First-principles data

| compound | case | method | remark | ΔE_r for forming the adsorbed products from the non-interacting reactants, with the surface annealed [eV] |
|---|---|---|---|---|
| bare Mo(110) | reaction Ru(C6H6)(chd) → C12H13Ru* + H* (by C-H scission; Ru(C6H6)(chd) = (benzene)(1,3-cyclohexadiene)ruthenium), 1.12 nm² cell | RPBE//r2SCAN+rVV10 | not checked against measurements | -1.81 |